Calculated properties

| Formula | Space group | Method | Result |
|---|---|---|---|
| AlAg6Sb | P4/mmm | r²SCAN | V/N 18.0 Å3/atom |
| Fe2CoPt | P4/mmm | r²SCAN | elastic constant C11 321 GPa; elastic constant C12 105 GPa; elastic constant C13 187 GPa; elastic constant C33 254 GPa; elastic constant C44 129 GPa; elastic constant C66 89.3 GPa |
| Ga2NiHf6 | P-62m | r²SCAN | Bader volume averaged over Hf sites 17.8 Å3; Bader volume averaged over Ni sites 19.9 Å3; Bader volume averaged over Ga sites 22.9 Å3 |
| Nb3Sc2Ge3 | Amm2 | r²SCAN | scandium 3d density of states at the Fermi energy per eV per scandium atom 0.46; niobium 4d density of states at the Fermi energy per eV per niobium atom 0.73; germanium 4s density of states at the Fermi energy per eV per germanium atom 0.012; germanium 4p density of states at the Fermi energy per eV per germanium atom 0.088 |
| AuLa4 | I4/mmm | r²SCAN | magnetic moment 0.19 μB per atom |
| CoBe2F6 | C2/c | r²SCAN+U | Bader volume averaged over Be sites 1.3 Å3; Bader volume averaged over Co sites 9.4 Å3; Bader volume averaged over F sites 14.4 Å3 |
| PdIrLaCa | F-43m | r²SCAN | Bader partial charge averaged over Ca sites 1.32 e; Bader partial charge averaged over La sites 1.43 e; Bader partial charge averaged over Ir sites -1.71 e; Bader partial charge averaged over Pd sites -1.04 e |
| cubic K2LiAlF6 | Fm-3m | r²SCAN | CBM effective mass 0.57 m₀ |